{"formula": "RbInSeS", "sg": "P2/m", "xc": "MN15", "remark": "doubtful: it includes the strain energy of another functional's geometry", "ΔH_mix relative to RbInS₂ (R-3m) and RbInSe₂ (R-3m) [meV/atom]": 15.90}
{"formula": "Rb2In2Se3S", "sg": "Pm", "xc": "r2SCAN meta-GGA", "ΔH_mix relative to RbInS₂ (R-3m) and RbInSe₂ (R-3m) [meV/atom]": 6.786}